DFT results

- Fe5Ni [P-3m1]: MACE-MPA-0 (machine-learned potential) (remark: without LO-TO splitting) highest optical phonon frequency at Γ 205 cm⁻¹
- orthorhombic HfTiSe₄ [Cmmm]: LDA (remark: doubtful: it includes the strain energy of another functional's geometry) formation energy -1.07 eV per atom
- tetragonal Pb₂HfSnO₆ [I4/m], biaxial ε_∥ = -1.6%, (100) plane: PBEsol calculated bandgap energy 2.27 eV
- rock-salt rubidium bromide [Fm3̄m], biaxial ε_∥ = +1.5%, (110) plane: PBE ρ_calc 3.120 g cm⁻³, mean nearest-neighbor separation 3.516 Å, d_min(Br–first shell) 3.516 Å, longest Br bond length in the first coordination shell 3.562 Å, ε_zz (z normal to the (110) plane) -1.163 % [measured: unstrained RbBr (cubic, Fm-3m): density = 3.35 g/cm³ (298 K)]
- TaNbO5 [I4mm]: SevenNet-l3i5 (machine-learned potential) atomic volume 19.5 A^3/atom
- tetragonal Sr₂TiNbO₆ [I4/m], biaxial ε_∥ = -1.5%, (001) plane: PBEsol calculated bandgap energy 0.00 eV
- Ni3WO6 [R3]: PBEsol atomic volume 9.9 A^3/atom
- tetragonal InAlSb₂ [P4̄m2]: revPBE Debye temperature from elastic constants 229.2 K